Q: What does r2SCAN+rVV10 give for cubic rocksalt (B1) Ga0.75Sc0.25N with 8.33% lanthanum substitution on the cation sublattice (stress-free, one quasi-random Ga32Sc12La4N48 cell)?
A: The mean Bader charge of Ga is 1.63 e, the mean Bader charge of Sc is 1.91 e, the mean Bader charge of La is 1.84 e and the mean Bader charge of N is -1.72 e.

Q: What does r2SCAN+rVV10 give for wurtzite GaN alloyed with Mg and Zr at 16.7% and 16.7% of the cation sites, respectively ((0001) film at -2% biaxial strain, one quasi-random Ga32Mg8Zr8N48 cell)?
A: The mean Bader charge of Ga is 1.65 e, the mean Bader charge of Mg is 1.69 e, the mean Bader charge of Zr is 2.28 e and the mean Bader charge of N is -1.76 e.

Task: estimate the r2SCAN+rVV10 result for layered hexagonal (held flat) GaN (clamped to the wurtzite phase's (0001) plane at 0% biaxial strain).
Answer: mean Bader charge of Ga 1.71 e and mean Bader charge of N -1.71 e

Task: estimate the r2SCAN+rVV10 result for Lu-substituted wurtzite GaN (8.33% cation-site substitution) ((0001) film at -3% biaxial strain, one quasi-random Ga44Lu4N48 cell).
Answer: mean Bader charge of Ga 1.66 e, mean Bader charge of Lu 1.93 e and mean Bader charge of N -1.69 e

Task: estimate the r2SCAN+rVV10 result for zinc blende GaN with Ca on 4.17% of the cation sites and Zr on 4.17% of the cation sites (stress-free, one quasi-random Ga44Ca2Zr2N48 cell).
Answer: mean Bader charge of Ga 1.64 e, mean Bader charge of Zr 2.29 e, mean Bader charge of Ca 1.43 e and mean Bader charge of N -1.66 e

Q: What does r2SCAN+rVV10 give for layered hexagonal GaN doped with 8.33 cat% Y, held flat (clamped to the wurtzite phase's (0001) plane at -2% biaxial strain, one quasi-random Ga44Y4N48 cell)?
A: The mean Bader charge of Ga is 1.65 e, the mean Bader charge of Y is 2.03 e and the mean Bader charge of N is -1.68 e.

Task: estimate the r2SCAN+rVV10 result for wurtzite GaN with Ca on 16.7% of the cation sites and Ti on 16.7% of the cation sites ((0001) film at +2% biaxial strain, one quasi-random Ga32Ca8Ti8N48 cell).
Answer: mean Bader charge of Ga 1.63 e, mean Bader charge of Ca 1.46 e, mean Bader charge of Ti 2.03 e and mean Bader charge of N -1.67 e

Task: estimate the r2SCAN+rVV10 result for rock salt-type GaN:Mg,Ti (8.33% Mg, 8.33% Ti, relative to all cations) (stress-free, one quasi-random Ga40Mg4Ti4N48 cell).
Answer: mean Bader charge of Ga 1.75 e, mean Bader charge of Ti 2.11 e, mean Bader charge of Mg 1.72 e and mean Bader charge of N -1.78 e

Task: estimate the r2SCAN+rVV10 result for layered hexagonal (held flat) GaN with B on 16.7% of the cation sites (clamped to the wurtzite phase's (0001) plane at +3% biaxial strain, one quasi-random Ga40B8N48 cell).
Answer: mean Bader charge of Ga 1.68 e, mean Bader charge of B 2.25 e and mean Bader charge of N -1.78 e

Q: What does r2SCAN+rVV10 give for Lu-substituted wurtzite GaN (16.7% cation-site substitution) ((0001) film at +3% biaxial strain, one quasi-random Ga40Lu8N48 cell)?
A: The mean Bader charge of Ga is 1.63 e, the mean Bader charge of Lu is 1.98 e and the mean Bader charge of N is -1.69 e.

Task: estimate the r2SCAN+rVV10 result for wurtzite GaN with Zn on 8.33% of the cation sites and Hf on 8.33% of the cation sites (stress-free, one quasi-random Ga40Zn4Hf4N48 cell).
Answer: mean Bader charge of Ga 1.66 e, mean Bader charge of Zn 1.12 e, mean Bader charge of Hf 2.33 e and mean Bader charge of N -1.67 e

Q: What does r2SCAN+rVV10 give for wurtzite GaN with La on 33.3% of the cation sites ((0001) film at 0% biaxial strain, one quasi-random Ga32La16N48 cell)?
A: The mean Bader charge of Ga is 1.59 e, the mean Bader charge of La is 1.82 e and the mean Bader charge of N is -1.67 e.